r2SCAN meta-GGA predicts that intermetallic Hf5Zr5Pt6 (Amm2, orthorhombic) ((001) biaxial strain, ε = +1.5%) has a d_max from Zr to its first coordination shell of 3.464 Å and a strain along the (001) plane normal of -1.369 %. r2SCAN meta-GGA gives the hafnium zirconium oxide HfZr3O8 (Amm2, orthorhombic) ((001) biaxial strain, ε = -1%) a d_max from Zr to its first coordination shell of 2.068 Å and a strain along the (001) plane normal of 0.447 %.